{"compound": "cryolite-type sodium hexafluorogallate", "system": "(010) surface, F-terminated, with F beneath, from the bulk band edges", "method": "HSE06", "conduction band minimum below the vacuum level [eV]": 1.97}
{"compound": "Mn2SnS4", "space_group": "Cmmm, orthorhombic", "system": "(110) surface, terminated by half a plane of MnSn, with 2 S beneath, from the bulk band edges", "method": "r2SCAN", "conduction band minimum below the vacuum level [eV]": 4.96}